Calculated properties

## CrRh3Se4 (space group No. 215)
r²SCAN with spin–orbit coupling results
magnetic anisotropy constant: -0.0077 MJ/m³
magnetic anisotropy energy: -0.0084 meV per magnetic atom